DFT results

Compound, Symmetry, System, Theory, Remark, Initial-state Hf 4f binding-energy shift from the perfect crystal (one atom 2.7 Å from the defect's centre) [eV], Initial-state Hf 4f binding-energy shift from the perfect crystal (one atom 3.1 Å from the defect's centre) [eV], Initial-state Hf 4f binding-energy shift from the perfect crystal (mean over 2 atoms 3.7 Å from the defect's centre) [eV], Initial-state Hf 4f binding-energy shift from the perfect crystal (one atom 4.3 Å from the defect's centre) [eV]
monoclinic HfO2, #14, "oxygen–hafnium divacancy, O site (3 × Hf, 2.04–2.14 Å), q = -2", DFT (r2SCAN), "such values missed their lab check, which had only other elements; the frozen core may make Hf's shifts 10 to 20% too large", -0.47, -0.05, -0.79, -0.63